Calculated properties

[LDA on r2SCAN+rVV10 geometries] freestanding HfO2 membrane with (001) faces and 4 cation layers, derived from the polar oIII polymorph (Pca2_1), polar axis c, 1×2 cell, with 1 × (O²⁻ added on the positive face and O²⁻ taken off on the negative face) per 52 Å² cell (remark: not checked against measurements): energy of the crystal that it was cut from relative to the bulk monoclinic (P21/c) phase = 48.6 meV per cation
[PBEsol on r2SCAN+rVV10 geometries] a free-standing (110) film of 2 cation layers cut from tetragonal (P42/nmc) Hf0.5Zr0.5O2, indexed on a 3.6 × 3.6 × 5.2 Å cell, Hf and Zr in alternate planes, in-plane lattice relaxed, with areas as cut, bare (remark: not checked against measurements): energy of the crystal that it was cut from relative to the bulk monoclinic (P21/c) phase = 106.6 meV per cation